First-principles data

Interstitial F in HfZrO4 in P-1 (an ordered alloy) was studied in DD-RSH-CAM (remark: the guest may have taken a host atom's site), where its distance between F and its nearest neighbor Hf in the +3 charge state equals 2.15 Å and its distance between F and its nearest neighbor Hf in the +2 charge state equals 2.14 Å.